First-principles data

gaseous [Y(OSiMe3)3]2
functional: PBE0-D3(BJ)
shortest Y-O bond length (center to ligand): 2.047 Å
longest center-to-ligand Y-O distance: 2.249 Å
intrinsic atomic orbital charge on the central Y: 1.39 e
QTAIM charge on the central Y: 2.26 e
distance between the two central atoms: 3.477 Å

gaseous Y(dmae)3, dmae: 2-dimethylaminoethoxo
functional: PBE0-D3(BJ)
shortest Y-O bond length (center to ligand): 2.120 Å
longest center-to-ligand Y-O distance: 2.145 Å
shortest Y-N bond length (center to ligand): 2.518 Å
longest center-to-ligand Y-N distance: 2.683 Å
intrinsic atomic orbital charge on the central Y: 1.30 e
QTAIM charge on the central Y: 2.21 e